Simulation summary

crystal, symmetry, method, result
Ca2MnWO6, "R3, no. 146", r²SCAN+U, distance to the next valence band of its spin 0.04 eV
Sc2Mg3Cu2, "Cmmm, no. 65", r2SCAN meta-GGA, reflectance (450 nm) 59 %; reflectance (550 nm) 69 %; reflectance (633 nm) 75 %; reflectance (650 nm) 76 %
Ho3GaO6, "Cmc21, no. 36", r2SCAN meta-GGA, shear modulus 72.0 GPa; Young's modulus 188 GPa; Poisson ratio 0.30; density 8.46 g/cm³; hydrostatic bulk modulus 159 GPa; universal anisotropy index 0.40
Tl2WCl8, "C2/m, no. 12", r²SCAN with spin–orbit coupling, valence spin splitting 0.00 meV; valence spin splitting coefficient α 0.00 eV Å; conduction spin splitting 0.00 meV; conduction spin splitting coefficient α 0.00 eV Å